When BaSrTi<sub>2</sub>Se<sub>6</sub> in P4/mmm, tetragonal (under an applied pressure of 2 GPa) is calculated with r2SCAN (remark: doubtful), the density of states N(E) averaged over approximately E<sub>F</sub> ± 0.2 eV is 0.268 states/eV per atom.